Simulation summary

Formula	Case	Theory	Remark	¹¹⁵In quadrupolar coupling constant C_Q [MHz]
amorphous InGaZnO4	In atom (bonded to 6 O; 3.19 Å from the defect) at an O vacancy (charge 0; the missing O was bonded to 1 In and 3 Zn; nearest metals In at 1.6 Å, Zn at 1.8 Å, Zn at 2.2 Å, Zn at 2.6 Å and In at 3.2 Å)	LAK on r2SCAN geometries	such values missed their lab check, which had only other elements; a learned potential made the glass	-197